Computed values

At the r2SCAN ΔSCF level, an In atom (with a share of the trapped electrons; neighbours O at 2.14, 2.17, 2.20 and 2.32 Å; nearest metal In at 3.04 Å; 5.16 Å from the defect) at interstitial H (charge -1; as a hydroxyl; nearest metals In at 2.4 Å, Ga at 2.5 Å, In at 2.5 Å, In at 2.7 Å and Ga at 3.0 Å) in amorphous In-Ga mixed oxide with a molar In-to-Ga ratio of 1:1 (remark: not checked against measurements; a learned potential made the glass; metals trap two of the electrons, and in HSE06 such forms are almost never as stable as charge +1; includes a lasting rearrangement of the glass; without the cell's charged background, about 0.2 eV higher per unit of positive charge) shows an In 3d core-level binding energy shift relative to the In average in the defect-free film of -0.59 eV.
According to r2SCAN ΔSCF, an In atom (with a share of the trapped electrons; neighbours O at 2.08, 2.11 and 2.14 Å; nearest metal In at 2.76 Å; 1.56 Å from the defect) at an O vacancy holding one H (charge -1; as H on metal; the missing O was bonded to 2 In and 1 Zn; nearest metals In at 1.6 Å, In at 2.1 Å, In at 2.2 Å, Zn at 2.6 Å and Zn at 3.1 Å) in amorphous In-Ga-Zn-O (In:Ga:Zn = 3:1:1) (remark: not checked against measurements; a learned potential made the glass; it may ionize in a larger cell; metals trap two of the electrons, and in HSE06 such forms are almost never as stable as charge +1; without the cell's charged background, about 0.2 eV higher per unit of positive charge) has an In 3d core-level binding energy shift relative to the In average in the defect-free film of -0.60 eV.
According to PBEsol ΔSCF on HSE06 geometries, an In atom (bonded to 5 O at 2.04 to 2.27 Å; 2.3 Å from the defect's centre; 3.4 Å into the amorphous InGa3Zn2O8 from the interface) at an O vacancy (charge +2; 4.1 Å into the amorphous InGa3Zn2O8 from the interface) in a stack of amorphous HfO2 film on amorphous InGa3Zn2O8 (remark: atoms' shifts narrowly missed their lab check; one small model of the interface; includes a wider rearrangement of the stack; atoms move off their sites) has an In 3d chemical shift relative to the same atom in the absence of the defect of 0.94 eV, an initial-state In 3d binding energy shift relative to the same atom in the defect-free structure of 0.99 eV and a contribution of final-state screening to the indium 3d XPS shift compared with the same atom without the defect of -0.05 eV.
According to r2SCAN ΔSCF, Zn incorporated on the In sublattice (Zn_In) in bixbyite In2O3 (charge -1, on the In site with 6 O at 2.18 Å, atom: In with 6 O at 2.14 to 2.24 Å, 3.3 Å from the defect) (remark: such values missed their lab check, which had only other elements) has a ΔEB(In 3d) relative to the same site in the perfect lattice of -0.44 eV, an In 3d core-level shift with respect to the site-averaged pristine bulk value of -0.43 eV, an initial-state component of the indium 3d XPS chemical shift, referenced to the same crystallographic site in the defect-free host of -0.43 eV and a screening contribution to the In 3d binding-energy shift with respect to the corresponding site in the pristine crystal of -0.01 eV.
At the r2SCAN ΔSCF level, an In atom (neighbours O at 2.01, 2.11, 2.17, 2.19 and 2.20 Å; nearest metal In at 3.13 Å; 2.55 Å from the defect) at interstitial H (charge +1; as a hydroxyl; nearest metals In at 2.5 Å, Zn at 2.6 Å, In at 2.6 Å, Zn at 2.7 Å and Ga at 2.9 Å) in amorphous InGaZnO4 of low density (5.53 g/cm³) (remark: not checked against measurements; a learned potential made the glass; includes a lasting rearrangement of the glass; without the cell's charged background, about 0.2 eV higher per unit of positive charge) shows an In 3d core-level binding energy shift relative to the In average in the defect-free film of 0.23 eV.
At the HSE06 ΔSCF on r2SCAN geometries level, an In atom (neighbours O at 2.17, 2.17, 2.23, 2.24, 2.27 and 2.62 Å; H at 2.00 Å; nearest metal In at 3.29 Å; 2.0 Å from the defect) at an O vacancy holding one H (charge +1; as H on metal; the missing O was bonded to 3 In; nearest metals In at 2.0 Å, In at 2.1 Å, In at 2.2 Å, In at 3.7 Å and In at 3.7 Å) in amorphous In-Ga mixed oxide with a molar In-to-Ga ratio of 3:1 (remark: not checked against measurements; a learned potential made the glass; without the cell's charged background, about 0.2 eV higher per unit of positive charge) shows an In 3d core-level binding energy shift relative to the In average in the defect-free film of 0.30 eV.
At the LAK ΔSCF on r2SCAN geometries level, an In atom (with a share of the trapped electrons; neighbours O at 2.11, 2.20, 2.28 and 2.28 Å; nearest metal In at 2.91 Å; 2.24 Å from the defect) at an O vacancy (charge 0; the missing O was bonded to 4 In; nearest metals In at 1.9 Å, In at 2.2 Å, In at 2.6 Å, In at 2.7 Å and Zn at 3.2 Å) in amorphous In-Ga-Zn-O (In:Ga:Zn = 2:1:1) (remark: not checked against measurements; a learned potential made the glass) shows an In 3d core-level binding energy shift relative to the In average in the defect-free film of -0.64 eV.
At the r2SCAN ΔSCF on HSE06 geometries level, an In atom (bonded to 5 O at 2.16 to 2.38 Å and 1 N at 2.21 Å; bonded to the added N; 1.0 Å into the amorphous InGaZnO4 from the interface) at an O vacancy with added NH (charge 0; 1.2 Å into the amorphous InGaZnO4 from the interface) in a stack of amorphous Al2O3 film on amorphous InGaZnO4 (remark: atoms' shifts narrowly missed their lab check; one small model of the interface) shows an In 3d chemical shift relative to the same atom in the absence of the defect of -0.12 eV.